Simulation summary

Q: What does r2SCAN give for C on O's site next to La on Zr's site in monoclinic ZrO2 in P21/c (charge +3, on the O site with 3 Zr at 2.05 to 2.16 Å, atom: Zr with 6 O at 2.09 to 2.22 Å and 1 C at 2.47 Å, 2.3 Å from the defect)?
A: The QTAIM atomic charge of Zr in the ground state is 2.60 e and the Δq<sub>Bader</sub>(Zr) relative to the pristine bulk is -0.06 e.